Computed values

DFT (r2SCAN) run on periclase (magnesia), substitutional C on the O site, charge state +4 (remark: such values missed their lab check, which had only other elements; the frozen core may make Mg's shifts 10 to 20% too large) finished: Mg 2p binding-energy shift from the defect-free crystal in the initial-state approximation (average of 3 atoms 2.1 Å from the defect center) = 1.95 eV, Mg 2p binding-energy shift from the defect-free crystal in the initial-state approximation (average of 3 atoms 2.9 Å from the defect center) = 1.61 eV, initial-state Mg 2p core-level binding energy shift relative to the pristine crystal for an atom 3.1 Å from the defect center = 1.76 eV